First-principles data

formula  case  method  remark  result
thermal ALD of Ni2Si on Ni-terminated δ-Ni2Si(100) (axes b < a < c) from Ni(CH2CHCH2)Cp, then SiH3CH3  doses: 10 Pa for 2 s then 100 Pa for 10 s, with 5 s purges  a mean-field microkinetic model on RPBE//rev-vdW-DF2 (worse than guessing on published processes)  this model missed its lab check; growth from the precursor alone may be false; the precursor already loosens a ligand as it lands; the model has no sink for the precursor's carbon, so any that stays limits growth; saturation is unsure, as dense layers rebuild the surface; no growth of Ni2Si, with solid C favoured; that may be false, as this functional puts deposition too far uphill; not yet steady  net Ni growth per cycle (100 °C) 0.00 atoms/nm²; net Si growth per cycle (100 °C) 0.0090 atoms/nm²
thermal ALD of NiSi on Ni/Si-terminated NiSi(111) from NiCp(NO), then SiH3N(CH3)2  doses: 10 Pa for 2 s then 100 Pa for 10 s, with 5 s purges  a mean-field microkinetic model on r²SCAN+rVV10//rev-vdW-DF2 (worse than guessing on published processes)  this model missed its lab check; the model has no sink for the precursor's carbon, so any that stays limits growth; saturation is unsure, as dense layers rebuild the surface; no growth of NiSi, with solid C favoured; that may be false, as this functional puts deposition too far uphill  net Ni growth per cycle (200 °C) 0.00 atoms/nm²; net Si growth per cycle (200 °C) 0.00 atoms/nm²; net Ni growth per cycle (300 °C) 0.00 atoms/nm²; net Si growth per cycle (300 °C) 0.00 atoms/nm²
NiSi2 thermal ALD with alternating Ni(CH2CHCH2)2 and SiH4 pulses, Ni(CH2CHCH2)2 first, on Si-terminated NiSi2(111)  doses: 10 Pa for 2 s then 100 Pa for 10 s, with 5 s purges  a mean-field microkinetic model on optB88-vdW//rev-vdW-DF2 (worse than guessing on published processes)  this model missed its lab check; growth from the precursor alone may be false; the model has no sink for the precursor's carbon, so any that stays limits growth; saturation is unsure, as dense layers rebuild the surface; no growth of NiSi2, with solid C favoured; that may be false, as this functional puts deposition too far uphill; not yet steady  net Ni growth per cycle (100 °C) 0.00 atoms/nm²; net Si growth per cycle (100 °C) 0.00 atoms/nm²